DFT results

At the PW91 level, NbN [P63/mmc] (on the lattice of ZrN) (remark: doubtful) shows a mean Fermi velocity ⟨vF⟩ of 4.482 10⁵ m/s.
According to MS2, TaHfN₂ [P6̄m2] (remark: doubtful) has a mean Fermi velocity ⟨vF⟩ of 4.917 10⁵ m/s.